Simulation summary

Calculations on BaAg2SiSe2S2 in C2, monoclinic with r2SCAN+rVV10 and r2SCAN yield a strongest infrared line of 505 cm-1, a strongest infrared line's intensity of 598 km/mol, a total infrared intensity of 2141 km/mol and a highest polar longitudinal frequency of 531 cm-1.